Simulation summary

Q: What does WC give for NdO2 (neodymium dioxide) in Fm-3m, no. 225 (pressure: 4 GPa)?
A: The mean density of states in a window of roughly ±0.2 eV centred on EF is 2.616 states/eV per atom, the average vF is 0.373 10⁵ m/s, the DOS spin polarization near EF is 100 % and the largest on-site spin moment is 2.293 μ_B.

Q: What does revPBE+D3(BJ) give for ordered Sb2S1.5Te1.5 in Immm, no. 71?
A: The mean density of states in a window of roughly ±0.2 eV centred on EF is 0.599 states/eV per atom.

Task: estimate the PBE result for CaCuOS in Cmcm.
Answer: mean density of states in a window of roughly ±0.2 eV centred on EF 0.602 states/eV per atom

Q: What does MS2 give for PtNi3 in Pmmm, no. 47 (+2.4% uniaxial deformation along [010]) (remark: doubtful: the cells may be in different spin or electronic states, so their differences needn't come from the stated change)?
A: The mean density of states in a window of roughly ±0.2 eV centred on EF is 0.897 states/eV per atom, the average vF is 3.358 10⁵ m/s, the DOS spin polarization near EF is -63.50 % and the largest on-site spin moment is 0.835 μ_B.

Q: What does MS2 give for Pb3Ge5 in P3m1 (on the lattice of Sn3Ge5)?
A: The mean density of states in a window of roughly ±0.2 eV centred on EF is 0.125 states/eV per atom.

Q: What does PBE+D2 give for Li2Si in R-3m, no. 166?
A: The mean density of states in a window of roughly ±0.2 eV centred on EF is 0.182 states/eV per atom.

Q: What does SCAN give for NaAg4Sb2 in R-3m (+3% uniaxial strain along [1-100])?
A: The mean density of states in a window of roughly ±0.2 eV centred on EF is 0.273 states/eV per atom.

Q: What does r2SCAN give for AuTlAsCl in P3m1, no. 156 (pressure: 2 GPa)?
A: The mean density of states in a window of roughly ±0.2 eV centred on EF is 0.609 states/eV per atom.

Task: estimate the LDA result for TiTaCo6 in P4/mmm, no. 123 (uniaxial strain ∥ [100]: +3.6%, transverse dimensions constant).
Answer: mean density of states in a window of roughly ±0.2 eV centred on EF 1.169 states/eV per atom, energy relative to the unstrained structure 15.98 meV/atom and uniaxial stress (+ tensile, − compressive) 12.88 GPa

Task: estimate the PBE result for Cu2TlSe2 in I4/mmm, no. 139 ((100)-plane biaxial strain: -1.2%).
Answer: mean density of states in a window of roughly ±0.2 eV centred on EF 0.497 states/eV per atom, energy relative to the unstrained structure 1.344 meV/atom and mean in-plane stress (negative in compression) -0.845 GPa

Q: What does PBEsol give for TaNbC2 in Pmm2 (on the lattice of TaNbN2)?
A: The mean density of states in a window of roughly ±0.2 eV centred on EF is 0.712 states/eV per atom and the average vF is 4.009 10⁵ m/s.

Task: estimate the PBEsol result for MnFePtPd5 in Pmmm, no. 47 (with the lattice vectors of MnFePtNi5).
Answer: mean density of states in a window of roughly ±0.2 eV centred on EF 0.684 states/eV per atom, DOS spin polarization near EF -4.18 % and largest on-site spin moment 3.502 μ_B

Task: estimate the LDA result for Se in Pbam.
Answer: mean density of states in a window of roughly ±0.2 eV centred on EF 0.470 states/eV per atom

Task: estimate the r2SCAN result for PtCu2Al3 in Fmm2, no. 42 (pressure: 1.5 GPa).
Answer: mean density of states in a window of roughly ±0.2 eV centred on EF 0.326 states/eV per atom

Q: What does PBEsol give for Pt2Ni2SiGe3 in Pm, no. 6 (+2.4% uniaxial deformation along [010])?
A: The mean density of states in a window of roughly ±0.2 eV centred on EF is 0.322 states/eV per atom, the energy relative to the unstrained structure is 2.878 meV/atom and the uniaxial stress (+ tensile, − compressive) is 2.596 GPa.

Task: estimate the PBEsol result for L10 NiFe in P4/mmm, no. 123 (uniaxial strain ∥ [001]: +1.6%, transverse dimensions constant).
Answer: mean density of states in a window of roughly ±0.2 eV centred on EF 0.645 states/eV per atom, average vF 4.562 10⁵ m/s, DOS spin polarization near EF -33.32 %, largest on-site spin moment 2.553 μ_B and uniaxial stress (+ tensile, − compressive) 5.213 GPa
Experimentally, unstrained Fe0.5Ni0.5 (alloy, Fm-3m) has an ordered moment of 2.6 μB (for Fe, neutron diffraction and magnetometry).

Task: estimate the PBEsol result for Na3Sb (sodium antimonide) in Pmm2, no. 25 (+0.8% uniaxial deformation along [010]) (remark: doubtful).
Answer: mean density of states in a window of roughly ±0.2 eV centred on EF 0.221 states/eV per atom and average vF 6.683 10⁵ m/s

Task: estimate the rVV10 result for NbWS4 in P-6m2, no. 187.
Answer: mean density of states in a window of roughly ±0.2 eV centred on EF 0.460 states/eV per atom, Hill-averaged shear modulus GH 30.32 GPa, E_VRH 77.25 GPa, elastic modulus C11 192.8 GPa, elastic modulus C12 58.78 GPa and elastic modulus C13 11.42 GPa

Task: estimate the LDA result for Ge2Ga2Te5 in P-3m1, no. 164 ((0001)-plane biaxial strain: +2.4%) (remark: doubtful).
Answer: mean density of states in a window of roughly ±0.2 eV centred on EF 0.413 states/eV per atom

Q: What does MS2 give for LaPt2GeSn in Pmm2, no. 25?
A: The mean density of states in a window of roughly ±0.2 eV centred on EF is 0.532 states/eV per atom.

Task: estimate the revPBE result for ReIrCu2P6 in R-3 (at 4 GPa).
Answer: mean density of states in a window of roughly ±0.2 eV centred on EF 0.555 states/eV per atom

Q: What does PBE give for CuCo in P3m1, no. 156 (with the lattice vectors of RhCo)?
A: The mean density of states in a window of roughly ±0.2 eV centred on EF is 0.609 states/eV per atom, the average vF is 4.357 10⁵ m/s, the DOS spin polarization near EF is -46.27 %, the largest on-site spin moment is 1.723 μ_B, the Drude plasma energy ħω_p averaged over directions is 6.120 eV and the Drude plasma frequency for light polarized in the basal plane is 6.433 eV.

Task: estimate the PBEsol result for TaMnGe4 in C2/m, no. 12 (-1.2% uniaxial deformation along [010]).
Answer: mean density of states in a window of roughly ±0.2 eV centred on EF 0.407 states/eV per atom, DOS spin polarization near EF 9.83 %, largest on-site spin moment 1.286 μ_B, energy relative to the unstrained structure 1.166 meV/atom and uniaxial stress (+ tensile, − compressive) -1.911 GPa

Task: estimate the PBEsol result for K2CuFeBr6 in P4/mmm, no. 123.
Answer: mean density of states in a window of roughly ±0.2 eV centred on EF 0.591 states/eV per atom, DOS spin polarization near EF -51.57 % and largest on-site spin moment 3.579 μ_B

Q: What does WC give for Te in Pm-3m (+1% biaxial strain in the (001) plane)?
A: The mean density of states in a window of roughly ±0.2 eV centred on EF is 0.553 states/eV per atom and the average vF is 15.75 10⁵ m/s.

Q: What does PBE+SOC give for Pd (palladium)?
A: The mean density of states in a window of roughly ±0.2 eV centred on EF is 2.046 states/eV per atom and the average vF is 2.897 10⁵ m/s.

Task: estimate the WC result for SrAg2ZrSn2 in R3m, no. 160 ((0001)-plane biaxial strain: -0.8%).
Answer: mean density of states in a window of roughly ±0.2 eV centred on EF 0.199 states/eV per atom

Task: estimate the PBEsol result for HFeS2 in Cmcm, no. 63 (pressure: 3 GPa) (remark: doubtful).
Answer: mean density of states in a window of roughly ±0.2 eV centred on EF 0.723 states/eV per atom

Q: What does PBEsol give for a freestanding sheet of NbWS2Se2 (uniaxial strain of +1% parallel to the shortest primitive vector, no Poisson relaxation)?
A: The mean density of states in a window of roughly ±0.2 eV centred on EF is 0.511 states/eV per atom, the energy relative to the unstrained structure is 1.057 meV/atom and the uniaxial stress as force per unit width (positive for tension) is 1.155 N/m.

Task: estimate the PBE result for MnRuNiGe in F-43m (on the lattice of MnCoNiGe).
Answer: mean density of states in a window of roughly ±0.2 eV centred on EF 0.711 states/eV per atom, average vF 3.002 10⁵ m/s, DOS spin polarization near EF -32.75 % and largest on-site spin moment 3.116 μ_B

Task: estimate the PBE result for Fe2Co2N in P4/mmm, no. 123 ((001)-plane biaxial strain: -0.8%).
Answer: mean density of states in a window of roughly ±0.2 eV centred on EF 0.886 states/eV per atom, DOS spin polarization near EF -52.36 %, largest on-site spin moment 2.167 μ_B, energy relative to the unstrained structure 1.675 meV/atom and mean in-plane stress (negative in compression) -3.230 GPa

Task: estimate the PBEsol result for Cu3PSb in Pmm2 (on the lattice of Cu3PAs).
Answer: mean density of states in a window of roughly ±0.2 eV centred on EF 0.441 states/eV per atom